DFT results

HfZrCl8 (space group P2)
functional: PBE
remark: doubtful: it includes the strain energy of another functional's geometry
energy of mixing from HfCl4 and ZrCl4 in the P2/c structure: -0.116 meV/atom